Calculated properties

Crystal & Space group & Case & Method & Remark & Largest spin moment on one atom [μB] \\
\hline
Ni$_2$Mo$_3$O$_8$ & P6$_3$mc, hexagonal & point defect $\mathrm{Li_{Ni}}$ (6-fold site), 1 of 4 replaced & TASK & doubtful: the cells may differ in a second way, such as a distortion that only some of them made, so their differences needn't come from the stated change & 1.724 \\